Computed values

[r2SCAN+rVV10] Co2 K1 Nd2 Si2 in I4/mmm (remark: 4f moments left out; the magnetic order is undecided): maximum local magnetic moment = 0.66 μ_B, μ_0M = 0.08 T, absolute DOS spin polarization at E_F = 41 %, energy of the lowest non-ferromagnetic order relative to the ferromagnetic state = 5 meV per magnetic atom
[r2SCAN+rVV10] Rb1 Se2 Ta1 in P63/mmc: ΔE_f = -1.05 eV per atom